Simulation summary

At the r2SCAN+rVV10 level, Fm-3m BaF2(110)/P2/c InTaO4(110) shows a work of interfacial separation of 0.628 J/m^2, a minimum interfacial distance of 2.05 angstrom and an interfacial dipole of -1.58 eV.
According to r2SCAN+rVV10, Fm-3m NaCl(100)/Fdd2 Ba3P4(010) has a work of interfacial separation of 0.303 J/m^2, a minimum interfacial distance of 2.94 angstrom and an interfacial dipole of 0.182 eV.
At the r2SCAN+rVV10 level, F-43m GaN(100)/Pa-3 RuTe2(100) shows a work of interfacial separation of 2.44 J/m^2, a minimum interfacial distance of 2.12 angstrom and an interfacial dipole of 2.12 eV.
According to r2SCAN+rVV10, P21/c ZrO2(110) on P63/mmc WS2(0001) has a work of interfacial separation of 0.466 J/m^2, a minimum interfacial distance of 2.84 angstrom and an interfacial dipole of 0.217 eV.
According to r2SCAN+rVV10, Im-3m V(100)/P63mc AlN(10-10) (remark: this method failed a lab check: work of separation) has a work of interfacial separation of 2.79 J/m^2.
According to r2SCAN+rVV10, P63/mmc Ti(10-10)/P-4m2 HgCdTe2(001) [zincblende (100)] (remark: this method failed a lab check: work of separation) has a work of interfacial separation of 2.37 J/m^2.
According to r2SCAN+rVV10, P-3m1 MgCl2(0001)/R-3m Ca2Pt3O8(0001) has a work of interfacial separation of 0.289 J/m^2, a minimum interfacial distance of 3.17 angstrom and an interfacial dipole of 0.0288 eV.
At the r2SCAN+rVV10 level, Re(0001) on TiO2-terminated SrTiO3(001) (remark: this method failed a lab check: a work of adhesion's change between two substrates) shows a work of separation (WoS) of 1.76 J/m^2, a W_adh (upper limit 2 × metal surface energy) of 1.76 J/m^2 and a wetting angle θ of 117 degrees.
According to r2SCAN+rVV10, Pm-3m SrTiO3(110) on Pbam Bi2Al4O9(010) has a work of interfacial separation of 0.353 J/m^2, a minimum interfacial distance of 2.71 angstrom and an interfacial dipole of -0.187 eV.
According to r2SCAN+rVV10, Fm-3m Co2MnSi(211)/P-3m1 MgBr2(0001), fit 2 (remark: this method failed a lab check: work of separation) has a work of interfacial separation of 0.317 J/m^2.
At the r2SCAN+rVV10 level, Re(0001) on MoC(10−10) shows a work of separation (WoS) of 5.63 J/m^2, a W_adh (upper limit 2 × metal surface energy) of 5.63 J/m^2, a wetting angle θ of 40.9 degrees and an interfacial distance of 1.55 angstrom.
At the r2SCAN+rVV10 level, Fm-3m SrF2(111)/P4/n SrBr2(110) shows a work of interfacial separation of 0.443 J/m^2, a minimum interfacial distance of 2.34 angstrom and an interfacial dipole of -1.11 eV.